Computed values

Compound	Symmetry	System	Theory	Remark	Density of states within about 0.2 eV of the Fermi energy [states/eV per atom]
orthorhombic ordered PdSi$_{0.5}$Ge$_{0.5}$	Pmc2$_1$	(010) face, 6.2 Å film	DFT-r2SCAN	-	0.432
monoclinic ordered W$_{0.5}$Mo$_{0.5}$S$_{0.25}$Te$_{1.75}$	Pm	2D form, 2 layers	PBE+D3(BJ)	-	0.316
rhombohedral CdS$_3$Sn	R3m	-	DFT (LDA)	-	0.255
Ni2P2As3F3	Cm	sheet, 2 layers	rev-vdW-DF2	doubtful	0.232
Li	-	(110) surface slab, about 10 Å thick, with Pb for the outermost Li	RPBE	-	0.459
monoclinic NbS$_2$Se$_2$W	Pm	2D form, 1 layer	DFT-PBEsol	-	0.409
δ-TiH2	Fm-3m	(111) surface, 5.1 Å film	DFT-PBE	-	0.692
HfTi4N5	I4/m	(001) surface, 4.3 Å film	DFT-PBE	-	0.512